Calculated properties

| compound | symmetry | theory | incompressibility [GPa] |
|---|---|---|---|
| LiInO2 (lithium indium oxide) | R-3m, no. 166 | PBEsol+D3 | 103 |
| Y2CuAgSe4 (yttrium copper silver selenide) | Cm, no. 8 | MACE-MPA-0 (machine-learned potential) | 40 |